Calculated properties

- Gd3YMo6O24 [P1]: DFT (r2SCAN) density 5.44 g/cm^3, formation energy with respect to competing phases 0 meV/atom, E_coh per atom 6.18 eV per atom
- MnFe8 [I4/mmm], (321) surface: DFT (r2SCAN) surface energy per unit area 2.6 J m⁻²
- CaB4(101) surface [P4/mbm]: r²SCAN+rVV10 WF 4.1 eV
- orthorhombic GeS [Pnma]: r²SCAN+rVV10 density 4.12 g/cm^3, formation energy with respect to competing phases 20 meV/atom, E_coh per atom 3.85 eV per atom; vs expt.: density = 4.2 g/cm³ (orthorhombic, B16 type), cohesive energy = 3.71 eV per atom (heats of formation)